DFT results

hydroxylated m-HfO2(-111) (2.3 terminal OH, 2.3 bridging OH and 2.3 H2O nm⁻²), reaction O-H* + MoO2Cl2 → O-MoO2Cl* + HCl (first ligand exchange), in-plane supercell area of 1.31 nm²; HSE06-D3(BJ)//r2SCAN+rVV10 (remark: not checked against measurements; other bonds change too); reaction energy after byproduct desorption, relative to the separated reactants: -1.51 eV; net energy change for adsorption plus surface reaction, starting from separated reactants and excluding product desorption: -2.04 eV; E_des of the gas-phase product: 0.53 eV
H-covered Si(111) with one adatom bound to each topmost Si, etch step (*Si)3Si(CH3) + HF(g) → (*Si)2SiF(CH3) + *SiH (HF breaking the Si-Si back bond), simulation cell of 1.15 nm²; r2SCAN+rVV10; vibrational zero-point correction to ΔE‡ with respect to the pre-reaction adsorption complex: -0.10 eV; change in zero-point energy from the separated reactants to the transition state: -0.07 eV; zero-point vibrational energy (ZPVE) correction to the pre-reaction adsorption energy: 0.03 eV; zero-point energy difference, product minus isolated reactants: 0.04 eV
reaction Al(CH3CH(CH2)CH3)3(g) + RuCp2(g) → RuAl(s) + 23/8 CH3C(CH2)CH3(g) + 7/2 CH3CCH(g); rev-vdW-DF2 (remark: this method missed its lab check, putting depositions too far uphill); reaction energy (electronic): 5.38 eV; reaction free energy at 200 °C with each gas at 1 bar: 1.14 eV; reaction free energy at 300 °C with each gas at 1 bar: 0.33 eV; reaction free energy at 400 °C with each gas at 1 bar: -0.47 eV
the reaction Mo(CH2CHCH2)Cp(CO)2* + O* → Mo(CH2CHCH2)(CO)2* + cyclo[CH(O)CHCHCHCH]* on Mo(321) precovered with 10.8 O per nm², 1.67 nm² cell; rev-vdW-DF2 (remark: this method missed its lab check on clean surfaces' barriers; the barrier may be far too high, as the path may not begin at the reactant's lowest pose; the clean surface was searched harder than the layer; only an estimate, as no saddle converged; it binds differently on the clean surface; the clean surface's cell may differ in width; the clean surface's value is doubtful); ΔE_a,app (covered − clean), with gas-phase reference states: 6.19 eV
glassy TiSi2O6, one CH4 molecule, most favorable site in one cell, center to nearest glass atom 3.04 Å before insertion, shortest contact after insertion 2.56 Å for H–O, no thermal motion; r2SCAN+rVV10 (remark: a learned potential made the glass); 13th highest harmonic vibrational wavenumber of the guest in the rigid glass: 140 cm-1; 14th highest harmonic vibrational wavenumber of the guest in the rigid glass: 120 cm-1; 15th highest harmonic vibrational wavenumber of the guest in the rigid glass: 90 cm-1
α-cristobalite SiO2(101) with 4.9 single silanols per nm², band of the Si-O stretch of O bonded to Hf and Si (mixed with the Hf-O stretch of O bonded to Hf and Si; motion of the slab's own bonds; one mode per cell) at the reacting site after the step O-Hf(C5H5)(OH)2* + H2O → O-Hf(OH)3* + CpH (earlier: HfCp(NMe2)3 binds at O-H and loses NMe2 as HNMe2, then H2O replaces the grafted group's NMe2 with OH, releasing HNMe2 (twice)), 1.6 nm² cell; rev-vdW-DF2 (remark: such values missed their lab check in r2SCAN+rVV10; the product may have lower forms); harmonic vibrational frequency: 1029 cm-1
aqueous-phase scission of the zinc–sulfur bond in Zn(OH)(H2O)2-SH (a molecular model for ZnS) by HBr, microsolvated by 3 additional H2O, c(preassociated etchant) = 1 mol/L, direct path without an adduct; PBE0-D3(BJ)/SMD//B3LYP-D4 (remark: this method missed its lab check; the change with temperature is unreliable; the metal has fewer neighbors than in many solids, so may react far more easily than its film; the metal may hold too few waters; ωB97M-V's barriers on metals are below measured ones); lg(k/s⁻¹) per bond from Eyring theory at 80 °C and c(preassociated etchant) = 1 mol/L: 2.7
rearranged configuration of F- and NH-bearing amorphous Si3N4, one impact of a neutral 25 eV He atom, normal incidence, aimed 0.1 Å from the highest Si atom, on a line passing 0.69 Å from an F 0.6 Å above the top and 0.10 Å from an Si 0.8 Å below the top, slab at 0 K, at the moment of greatest force on the projectile; PBEsol on r2SCAN geometries (remark: not checked against measurements; one trajectory, not a mean; a learned potential made the glass); potential energy relative to the slab at rest and the projectile at infinity: 11.18 eV